DFT results

* orthorhombic MoCoNi2(001) slab (Cmcm, no. 63), t_film = 8.3 Å: r2SCAN work function 5.14 eV
* tetragonal CaMnRhP2(100) slab (I-4m2, no. 119), t_film = 3.9 Å: PBEsol work function 3.55 eV
* tetragonal Pt4Au5(110) slab (I4/mmm, no. 139), t_film = 6.0 Å: r2SCAN+D3(BJ)-ATM+SOC work function 5.65 eV
* Zr2Co2Sn, film with its surfaces parallel to the (100) planes, ≈11-Å-thick layer with the outermost Co substituted by Ir, indices in the ordered crystal's lattice basis: SOGGA work function 3.59 eV
* orthorhombic PbSnSe2(100) slab (Cmmm, no. 65), t_film = 10.6 Å: LDA (remark: doubtful) work function 4.55 eV
* monoclinic Pd8Zn2Sb(110) slab (C2/m, no. 12), t_film = 3.9 Å: r2SCAN work function 4.69 eV
* hexagonal Y2Fe3Al(10-10) slab (P63/mmc, no. 194), t_film = 4.5 Å: PBEsol work function 2.99 eV
* BaPt2Ga2, (100) film, about 9 Å thick: MS-B86bl work function 3.26 eV
* hexagonal TaCo3(0001) slab (P63/mmc, no. 194), t_film = 10.3 Å: HSE03 work function 4.82 eV
* tetragonal ThPt2(001) slab (I4/mmm, no. 139), t_film = 21.5 Å: SOGGA work function 3.54 eV
* ZrTa2C3 (C2/c), (010) surface, 4.8 Å film: HSE06 work function 3.37 eV
* LaY4Al2, film with its surfaces parallel to the (11-20) planes, thickness: approx. 8 Å, indexing: ordered cell: HSE06 work function 3.42 eV
* tetragonal Ir2NiO6(100) slab (P42/mnm, no. 136), t_film = 6.6 Å: PBEsol (remark: doubtful) work function 6.38 eV
* B1 PuSb(001) slab, t_film = 6.1 Å: PBEsol work function 4.52 eV
* orthorhombic LaPt(100) slab (Cmcm, no. 63), t_film = 7.9 Å: r2SCAN work function 3.02 eV
* orthorhombic Sc2WBiO8(010) slab (Cmmm, no. 65), t_film = 3.4 Å: TASK (remark: doubtful) work function 5.47 eV